Computed values

* thermal ALD of Ni2Si on Ni-terminated δ-Ni2Si(100) (axes b < a < c) from Ni(CH2CHCH2)Cp, then SiHCl3, then H2, doses: 10 Pa for 2 s then 100 Pa for 10 s then 100 Pa for 10 s, with 5 s purges: a mean-field microkinetic model on RPBE//rev-vdW-DF2 (worse than guessing on published processes) (remark: this model missed its lab check; growth from the precursor alone may be false; the precursor already loosens a ligand as it lands; the model has no sink for the precursor's carbon, so any that stays limits growth; some by-products' volatility is assumed; self-limited growth; the amount may depend on the film's assumed reach) net Ni growth per cycle (100 °C) 1.8 atoms/nm², net Si growth per cycle (100 °C) 0.77 atoms/nm², net Ni growth per cycle (200 °C) 2.3 atoms/nm², net Si growth per cycle (200 °C) 1.1 atoms/nm²
* clean Ru(0001) vs. a-Si3N4, σ(NH2) = 4.3 nm⁻², σ(NH) = 4.3 nm⁻², initial uptake of bis(2,4-dimethylpentadienyl)ruthenium after the inhibitor acetylacetone (enol) (100 Pa; a full layer wherever it stays), precursor at 10 Pa: transition-state theory on optB88-vdW//r2SCAN+rVV10 (no better than guessing on published processes) (remark: r2SCAN+rVV10 missed its lab check on sticking probabilities; first steps on ideal surfaces, not a film's selectivity; one patch of a glass that a learned potential made; the limits are for a further step that takes 1 s or no time; the slab has a lower form; this approach missed its lab check on selectivity; uptake on Ru(0001) may be too high) lower limit of log10 of the uptake rate on Ru(0001) over that on Si3N4 (150 °C) 82.0, lower limit of log10 of the uptake rate on Ru(0001) over that on Si3N4 (250 °C) 66.2, lower limit of log10 of the uptake rate on Ru(0001) over that on Si3N4 (350 °C) 55.5, upper limit of log10 of the uptake rate on Ru(0001) over that on Si3N4 (150 °C) 103.4, upper limit of log10 of the uptake rate on Ru(0001) over that on Si3N4 (250 °C) 83.5, upper limit of log10 of the uptake rate on Ru(0001) over that on Si3N4 (350 °C) 70.0
* amorphous mixed oxide of indium, gallium and zinc in the atomic proportions 2:2:1, O atom (bonded to 4 In; 2.95 Å from the defect) at interstitial H (charge +1; as a hydroxyl; nearest metals In at 2.4 Å, In at 2.6 Å, Ga at 2.7 Å, In at 3.1 Å and In at 3.3 Å): LAK on r2SCAN geometries (remark: such values missed their lab check; a learned potential made the glass; includes a lasting rearrangement of the glass) quadrupole coupling C_Q of ¹⁷O -1.91 MHz
* bare Cu(111) surface, reaction Ru(tmm)(CO)3 → Ru(tmm)(CO)2* + CO* (Ru(tmm)(CO)3 = tricarbonyl(trimethylenemethane)ruthenium) at a full inhibitor layer of acetylacetone (enol) (bound by Hacac → C5H7O2* + ½ H2; 2.7 per nm²), 1.48 nm² cell, gas at 10 Pa: transition-state theory on r2SCAN+rVV10 (remark: not checked against measurements; from a constrained structure, not a true saddle; the inhibitors move aside, over an unknown barrier; the product can fall back, so it assumes a further step that takes 1 s; the top may be a constrained point on the way into the layer; with estimated vibrations) log10 of the net rate per site in s⁻¹, ignoring competing reactions (150 °C) -6.4, log10 of the net rate per site in s⁻¹, ignoring competing reactions (250 °C) -5.5, log10 of the net rate per site in s⁻¹, ignoring competing reactions (350 °C) -5.9
* cubic Y2O3 [Ia-3], Hf on Y's site, in its lowest form at each charge: HSE (remark: the supercell may bias an open shell's anisotropy; not checked against measurements) lowest principal value of the elastic dipole (positive if it expands the crystal) (charge 0) -6.9 eV, middle principal value of the elastic dipole (positive if it expands the crystal) (charge 0) -4.4 eV, highest principal value of the elastic dipole (positive if it expands the crystal) (charge 0) -2.3 eV
* amorphous Ga-Zn oxide (Ga:Zn = 1:1), O atom (bonded to 2 Ga and 1 Zn; 3.07 Å from the defect) at interstitial H (charge -1; as H on metal; nearest metals Zn at 1.7 Å, Zn at 1.8 Å, Ga at 2.5 Å, Zn at 3.1 Å and Ga at 3.3 Å): r²SCAN (remark: not checked against measurements; a learned potential made the glass; usually not the lowest form at this charge; without the cell's charged background, about 0.2 eV higher per unit of positive charge; with the core hole its sign may differ) initial-state O 1s binding-energy shift (relative to its element's mean in the defect-free film) -0.30 eV, initial-state O 1s binding-energy shift (relative to the same atom without the defect) -0.13 eV
* 4H-carborundum, substitutional Re on the Si site (Re_Si), on the quasi-cubic site of Si, net spin 2 μB at charge +1 and 1 μB at charge 0: r²SCAN (remark: such values missed their lab check) relaxation energy (charge +1, from the geometry of charge 0) 0.28 eV, Huang Rhys factor (charge +1, from the geometry of charge 0) 7.2, effective phonon energy (charge +1, along the +1/0 configuration coordinate) 29 meV, relaxation energy (charge 0, from the geometry of charge +1) 0.24 eV, Huang Rhys factor (charge 0, from the geometry of charge +1) 6.4, effective phonon energy (charge 0, along the +1/0 configuration coordinate) 27 meV
* surface reaction Nb(CH3)3Cl2(ads) + SiH3(ads) → Nb(CH3)3Cl(ads) + SiH3Cl(ads) on Si-terminated NbSi2(10-12): RPBE//rev-vdW-DF2 (remark: this method puts whole depositions too far uphill) reaction energy (each species adsorbed separately) -0.40 eV
* electron-induced dipolar dissociation of gaseous CrOF3 into O⁻ and CrF3⁺: ωB97M-V//ωB97X-D3(BJ) (remark: not checked against measurements; unsure, as CCSD(T) disagrees) thermochemical threshold energy at 0 K 13.38 eV
* F_O in amorphous In-Ga-Zn-O (In:Ga:Zn = 1:3:2), mean over sites, Fermi level at the conduction band minimum, against ½F2 and ½O2: HISS (remark: a learned potential made the glass; not checked against measurements) formation energy (charge +1) 0.22 eV
* bare Ru(0001), Cl atom (bonded to 3 Ru of the surface) of reacted AlMe2Cl (split into CH3Al (on Ru), CH3 (on Ru) and Cl (on Ru)), coverage 0.99 per nm²: r2SCAN+rVV10 (remark: other products may be lower) shortest bond length Cl-Ru (to the surface) 2.47 Å, longest bond length Cl-Ru (to the surface) 2.49 Å, height above the adsorbate-free surface's top heavy atom 1.9 Å
* amorphous Si3N4 with 4.3 NH2 and 4.3 NH per nm², (1-ethyl-1,4-cyclohexadiene)(ethylbenzene)ruthenium adsorbed on a full inhibitor layer of acetic acid (bound by AcOH + NH2* → C2H3O2* + NH3; 4.3 per nm²), 1.16 nm² cell: transition-state theory on optB88-vdW//r2SCAN+rVV10 (remark: not checked against measurements; crowded by its periodic images; one patch of a glass that a learned potential made; the slab has a lower form; with estimated vibrations) Arrhenius activation energy of molecular desorption (250 °C) 1.14 eV, log10 of the rate constant of molecular desorption in s⁻¹ (150 °C) 5.5, log10 of the rate constant of molecular desorption in s⁻¹ (250 °C) 8.1, log10 of the rate constant of molecular desorption in s⁻¹ (350 °C) 9.9
* otherwise H-covered Si(001)-2×1, with its top two layers of Ge, reaction Cl* + H* → HCl(g) (recombinative desorption) with one atom from each of two neighbouring top atoms that aren't dimerised (GeH-Cl and GeH-H), 2.36 nm² cell: rev-vdW-DF2//r2SCAN+rVV10 (remark: not checked against measurements) reaction energy (to the separated products) 0.44 eV
* gas-phase reaction Ir(allyl)(chd) + H2 → IrH(chd) + propene, chd: 1,3-cyclohexadiene: ωB97M(2)//PBE0-D3(BJ) (remark: not checked against measurements) reaction enthalpy at 298 K 115.5 kJ/mol
* reaction [MoCl3(OH)(H2O)2] + Cl⁻ + H⁺ ⇌ [MoCl4(H2O)2] + H2O in aqueous solution: PBE0-D3(BJ)/SMD//B3LYP-D4 with 12 explicit outer waters (remark: not checked against measurements, and ωB97M-V/SMD's mean absolute error on binding constants is 1.8 log units) log10 of the equilibrium constant at 25 °C -5.0
* hydroxylated monoclinic HfO2(-111), with 2.3 terminal OH and 2.3 bridging OH per nm², reaction O-H* + O-Hf(NEt2)3* → (O)2Hf(NEt2)2* + HNEt2 (later ligand exchange; following O-H* + Hf(NEt2)4 → O-Hf(NEt2)3* + HNEt2; the grafted Hf is bonded to two O of the surface), 1.31 nm² cell: transition-state theory on r2SCAN+rVV10 (remark: this method missed its lab check on barriers; a higher saddle may lie on the way; the products lie above the transition state) log10 of the rate constant of crossing the barrier in s⁻¹ (100 °C) 4.9, log10 of the rate constant of crossing the barrier in s⁻¹ (200 °C) 6.6, log10 of the rate constant of crossing the barrier in s⁻¹ (300 °C) 7.8, log10 of the rate constant of crossing the barrier in s⁻¹ (400 °C) 8.6